Calculated properties

* AgAl [P-6m2, no. 187]: DFT-PBE mean density of states in a window of roughly ±0.2 eV centred on E_F 0.258 states/eV per atom, mean carrier speed at the Fermi energy 9.946 10⁵ m/s
* Ni₃Pt [R-3m, no. 166]: DFT-PBEsol average volume per atom 11.9 A^3/atom